DFT results

We ran r2SCAN meta-GGA on Nb2 O8 Ti1 Zn1 [P2, #3] and found that its shortest Nb–O distance is 1.87 Å, its shortest Ti–O distance is 1.89 Å and its shortest Zn–O distance is 2.03 Å.

We ran r2SCAN+rVV10 on H1 I1 O4 Zn1 [Cc, #9] and found that its shortest H–O distance is 0.97 Å, its shortest I–O distance is 1.79 Å and its shortest Zn–O distance is 1.94 Å.

We ran r2SCAN meta-GGA on Fe4 Ge2 Si2 Ti3 [Immm, #71] and found that its shortest Fe–Si distance is 2.30 Å, its shortest Fe–Ge distance is 2.36 Å, its shortest Ti–Si distance is 2.66 Å and its shortest Ti–Ge distance is 2.71 Å.

When Ca2 Ni4 Si1 Sn1 [P-3m1, #164] is calculated with r2SCAN meta-GGA, the shortest Ni–Si distance is 2.42 Å, the shortest Ni–Sn distance is 2.43 Å and the shortest Ca–Ni distance is 2.73 Å.

We ran r2SCAN+rVV10 on Au1 I3 Li1 [P-1, #2] and found that its shortest Au–I distance is 2.61 Å and its shortest Li–I distance is 2.86 Å.

When Mo1 Nb1 W1 [C2/m, #12] is calculated with r2SCAN meta-GGA, the shortest W–Mo distance is 2.74 Å and the shortest Nb–W distance is 2.77 Å.

When BaSnVF6 [P1] is calculated with r2SCAN+U, the shortest V–F distance is 2.03 Å, the shortest Sn–F distance is 2.15 Å and the shortest Ba–F distance is 2.61 Å.

We ran r2SCAN+U on Cr1 O4 Sb1 [I41md, #109] and found that its shortest Sb–O distance is 1.96 Å and its shortest Cr–O distance is 1.97 Å.

When La5 Sn11 [Immm, #71] is calculated with r2SCAN meta-GGA, the minimum Sn–Sn interatomic distance is 2.93 Å and the shortest La–Sn distance is 3.20 Å.

We ran r2SCAN meta-GGA on Cu1 Pu1 Se4 Sr1 [P21/m, #11] and found that its shortest Cu–Se distance is 2.35 Å, its shortest Pu–Se distance is 2.86 Å and its shortest Sr–Se distance is 3.07 Å.

When Ta3Ni7 [P-1] is calculated with r2SCAN meta-GGA, the minimum Ni–Ni interatomic distance is 2.35 Å and the shortest Ta–Ni distance is 2.51 Å.

When Tl2Cu3RuF12 [C2/m] is calculated with r2SCAN meta-GGA, the shortest Cu–F distance is 1.89 Å, the shortest Ru–F distance is 1.92 Å and the shortest Tl–F distance is 2.81 Å.

We ran r2SCAN meta-GGA on Al1 B4 Mo3 [Pmmm, #47] and found that its minimum B–B interatomic distance is 1.81 Å, its shortest Mo–B distance is 2.27 Å and its shortest Al–B distance is 2.32 Å.

We ran r2SCAN meta-GGA on Br2 F4 K2 Ru1 [C2/m, #12] and found that its shortest Ru–F distance is 1.93 Å, its shortest Ru–Br distance is 2.49 Å and its shortest K–F distance is 2.70 Å.

When C30H24MnN4O8 [P-1, #2] is calculated with r2SCAN+rVV10, the shortest H–O distance is 0.99 Å, the shortest N–H distance is 1.03 Å, the shortest H–C distance is 1.08 Å, the shortest C–O distance is 1.25 Å, the shortest N–C distance is 1.34 Å and the minimum C–C interatomic distance is 1.36 Å.

When Cs3RbAg2F9 [P-3m1] is calculated with r2SCAN meta-GGA, the shortest Ag–F distance is 2.10 Å, the shortest Rb–F distance is 2.61 Å and the shortest Cs–F distance is 3.13 Å.

We ran r2SCAN meta-GGA on Ba2 Nb1 O6 Y1 [Pn-3, #201] and found that its shortest Nb–O distance is 2.00 Å, its shortest Y–O distance is 2.24 Å and its shortest Ba–O distance is 2.95 Å.

When La6 Mg23 Si1 [Fm-3m, #225] is calculated with r2SCAN meta-GGA, the minimum Mg–Mg interatomic distance is 3.00 Å and the shortest La–Si distance is 3.02 Å.

When Cu1 Pd1 Rh1 Zn1 [F-43m, #216] is calculated with r2SCAN meta-GGA, the shortest Pd–Cu distance is 2.58 Å, the shortest Pd–Zn distance is 2.58 Å and the shortest Rh–Cu distance is 2.58 Å.

When Cl6 H12 N4 Pt1 Sn1 [Cmce, #64] is calculated with r2SCAN+rVV10, the shortest N–H distance is 1.02 Å, the shortest Pt–N distance is 2.05 Å and the shortest Sn–Cl distance is 2.43 Å.

We ran r2SCAN meta-GGA on Sr2Pd3Al4Ge [P-4m2] and found that its shortest Pd–Al distance is 2.54 Å, its shortest Al–Ge distance is 2.60 Å and its shortest Sr–Al distance is 3.33 Å.

We ran r2SCAN meta-GGA on Cl4 H3 K1 [R-3c, #167] and found that its shortest H–Cl distance is 1.34 Å and its shortest K–Cl distance is 3.21 Å.

We ran r2SCAN meta-GGA on Cu1 Ni1 Sc1 Y1 [F-43m, #216] and found that its shortest Sc–Cu distance is 2.87 Å, its shortest Sc–Ni distance is 2.87 Å and its shortest Y–Ni distance is 2.87 Å.

When Ra3SrS4 [Cmmm] is calculated with r2SCAN+rVV10, the shortest Sr–S distance is 3.12 Å and the shortest Ra–S distance is 3.23 Å.